First-principles data

r2SCAN run on In1 Mg3 Y4 (space group R-3m) finished: bulk elastic modulus = 49 GPa